Computed values

Q: What does HSE06+D3(BJ)//r2SCAN+rVV10 give for a supported Ru_6 cluster on bare GaN(10-10) (lowest-energy isomer identified, without surface reaction) (remark: the same calculation in r2SCAN+rVV10 missed its lab check; a larger cell may hold a lower, longer shape; the program warned about an electronic state; the flat form isn't level)?
A: The energy required to break up into separate 4- and 2-atom clusters on the surface is 2.37 eV.

Task: estimate the RPBE result for a Pd cluster with 6 atoms on θ-TaN(0001), the next N sites being fully occupied by NH (lowest-energy isomer identified, without surface reaction) (remark: the same calculation in r2SCAN+rVV10 missed its lab check; a larger cell may hold a lower, longer shape; rests on an intact structure that is metastable against reacting with the surface; an idealized termination).
Answer: energy required to break up into separate 4- and 2-atom clusters on the surface 2.39 eV